DFT results

## tetragonal CaO6SrTi2 (space group I-42m)
RPA@r2SCAN results
formation energy per atom: -3.37 eV per atom

## tetragonal Al2AuTi (space group P4/mmm)
MS2 results
formation energy per atom: -0.55 eV per atom

## Cu4Zn2SiGeS4Te4 (space group Amm2)
DFT (PBEsol) results
formation energy per atom: -0.28 eV per atom

## tetragonal CuGa2LaMg (space group I-4m2)
WC results
remark: doubtful: it includes the strain energy of another functional's geometry
formation energy per atom: -0.40 eV per atom

## orthorhombic AgCuRu6Ti8 (space group Fmm2)
DFT (PBEsol) results
formation energy per atom: -0.50 eV per atom

## orthorhombic F4MgPd (space group Cmmm)
DFT (PBEsol) results
formation energy per atom: -2.16 eV per atom

## trigonal CdI2 (space group P-3m1)
rVV10 results
formation energy per atom: -0.92 eV per atom
experiment: CdI2 (phase not stated): formation enthalpy -203 kJ/mol (298 K)

## SrCaMg4Ag8 (space group P4/mmm)
PET-OMat-S (machine-learned potential) results
formation energy per atom: -0.26 eV per atom

## SrCaCu2Cl8 (space group I422)
DFT-LDA results
remark: doubtful: it includes the strain energy of another functional's geometry
formation energy per atom: -1.63 eV per atom

## triclinic Al4BrClI2Te4 (space group P1)
DFT-LDA results
remark: doubtful: it includes the strain energy of another functional's geometry
formation energy per atom: -0.77 eV per atom

## Li3PS4 (space group I-42m)
RPA@r2SCAN results
remark: doubtful: it includes the strain energy of another functional's geometry
formation energy per atom: -1.16 eV per atom

## tetragonal Cd2O8SnZn4 (space group I4/mmm)
r2SCAN meta-GGA results
formation energy per atom: -1.43 eV per atom